DFT results

compound & symmetry & system & method & remark & result \\
\hline
non-crystalline In–Ga–Zn oxide with [In]:[Ga]:[Zn] = 1:1:2 & - & H atom (neighbours Zn at 1.68 Å (which has 3 O), In at 1.91 Å (5 O); nearest O at 2.66 and 2.75 Å) at an O vacancy holding two H (charge 0; as two H on metals; the missing O was bonded to 2 In and 2 Zn; nearest metals Zn at 1.8 Å, In at 2.2 Å, In at 2.4 Å, Zn at 2.6 Å and Ga at 3.3 Å) & HSE06 on r2SCAN geometries & such values missed their lab check, which had only other elements; a learned potential made the glass & ²H quadrupole coupling C_Q (eQV_zz/h) 0.055 MHz; quadrupolar asymmetry parameter η$_Q$ 0.52 \\
NbC & Fm-3m & Au migration by the vacancy mechanism, on C's site, paired with a vacancy of C & PBEsol on r2SCAN geometries & the same calculation in r2SCAN missed its lab check; the ideal crystal is unstable in this method & diffusion activation energy at constant vacancy concentration 3.29 eV \\
aqueous conversion of [Mn(C2H3O2)2(H2O)3] (distorted octahedral, sextet, ligand bound by 3 carboxyl O) to [Mn(C2H3O2)2(H2O)2] (octahedral, sextet, ligand bound by 4 carboxyl O) & - & balanced by liquid water; ligand, in any protonation state: acetate & PBE0-D3(BJ)/SMD//B3LYP-D4 with no outer waters & not checked against measurements & standard ΔG at 25 °C 2.5 kJ mol⁻¹ \\
monoclinic HfO$_2$ & No. 14 & Ta$_\text{Hf}$-Si$_\text{Hf}$ complex, charge 0, spin 1/2, about C1 symmetry, nucleus: O with 1 Si at 1.70 Å and 2 Hf at 2.13 Å, 1.7 Å from the atom with the most spin & HSE06 & - & net p-electron spin within the atom's projector augmented-wave sphere 0.032 electrons \\
P21/c monoclinic phase of Hf$_{0.75}$Zr$_{0.25}$O$_2$ with Al dopants at 6.25% of cation sites and charge-neutralizing O vacancies at 1.56% of sites & - & σ = 0, single SQS configuration, Hf$_{23}$Zr$_7$Al$_2$O$_{63}$ & r2SCAN+rVV10 & not checked against measurements & average ion-clamped dielectric constant ε$_∞$ 4.54 \\
RuAl & Pm-3m & Hf migration by the vacancy mechanism, on Al's site, paired with a vacancy of Al & r2SCAN & this method missed its lab check; a structure wasn't relaxed in its final electronic state; the vacancy wasn't relaxed in its final electronic state & diffusion activation energy at constant vacancy concentration 3.55 eV \\
protonolysis reaction Al(CH$_3$)$_2$Cl + (CH$_3$)$_3$CNH$_2$ → Al((CH$_3$)$_3$CNH)(CH$_3$)Cl + CH$_4$ in the gas phase & - & - & ωB97M-V//ωB97X-D3(BJ) & - & heat of reaction ΔH at 298 K -93.5 kJ mol⁻¹; Gibbs free energy change for the reaction at 100 °C and 1 bar -76.4 kJ mol⁻¹; Gibbs free energy change for the reaction at 200 °C and 1 bar -71.4 kJ mol⁻¹; Gibbs free energy change for the reaction at 300 °C and 1 bar -66.3 kJ mol⁻¹; Gibbs free energy change for the reaction at 400 °C and 1 bar -61.1 kJ mol⁻¹ \\
B substituting for Si at the coincidence interface of tetragonal MoSi2(110) with two sheets of graphene & - & one solute atom per 0.71 nm², matched at 4:13 surface cells, rotated by 13.9°, graphene strained by 2.1% and 1.8% & r2SCAN+rVV10 & not checked against measurements; an idealized interface, with no sites tried inside the graphene; the solute relaxes over 1 Å off that site & lowest segregation energy, referenced to a substitutional site in bulk MoSi$_2$ (negative values favour segregation) -0.16 eV \\